First-principles data

Compound; System; Theory; Remark; Lowest principal component of the activation elastic dipole tensor, transition state minus the orientation average of the ground state (positive if the crystal expands) [eV]; Middle eigenvalue of ΔP = P_saddle − ⟨P_ground state⟩, with ⟨ ⟩ the average over orientations (positive for lattice expansion) [eV]; Largest principal value of the saddle-point elastic dipole tensor relative to the orientationally averaged ground-state dipole tensor (positive for lattice expansion) [eV]
cubic Y2O3; diffusion of Y-site Sc via Y vacancies, path: the lowest for long-range travel, charge -3; GGA-PBEsol; "a rival form or path lies close; not checked against measurements"; 1.4; 9.5; 17.0